First-principles data

r2SCAN predicts that hexagonal Cs1 Na1 O4 Se1 (P63) has an energy above hull of 20 meV/atom, a cohesive energy of 3.74 eV/atom and a density of 3.47 g/cm³.